Calculated properties

Compound, Symmetry, System, Functional, Remark, Result
ZnBeO₂, I4̄2d, "neutral zinc vacancy, supercell size: 32 atoms", DFT-PBE, -, average outward displacement of the defect's nearest neighbors 0.182 Å; maximum displacement of a host atom from its unrelaxed position 0.184 Å
ordered Mg₀.₂Hg₀.₂Zn₀.₆S, R3m, "(112̄0) surface, t_film = 5.8 Å", PBE+D3, doubtful: it includes the strain energy of another functional's geometry, E_surf 0.71 J/m2